Simulation summary

formula	symmetry	case	method	remark	result
4H-SiC	P63mc	Ga on Si's site next to Ga on Si's site, 4H polytype, charge -1, spin 1/2, on the hexagonal site of Si and the hexagonal site of Si, about Cs symmetry, nucleus: C with 3 Si at 1.85 to 1.87 Å and 1 Ga at 2.03 Å, 3.14 Å from the atom with the most spin, mean of 2 alike	PBEsol on HSE06 geometries	-	isotropic HFCC for ¹³C 11.9 MHz; dipolar ¹³C hyperfine coupling constant T (A∥ = a_iso + 2T) 10.2 MHz; local spin population from Voronoi analysis 0.103 electrons
carbon	Fd-3m	point defect Co_C, charge -1, spin 1, about C3v symmetry, nucleus: C with 4 C at 1.51 to 1.55 Å, 2.6 Å from the atom with the most spin, mean of 3 alike	r2SCAN on HSE06 geometries	in a test radical the isotropic part was over 25% off the all-electron value	isotropic HFCC for ¹³C 5.81 MHz; dipolar ¹³C hyperfine coupling constant T (A∥ = a_iso + 2T) 0.94 MHz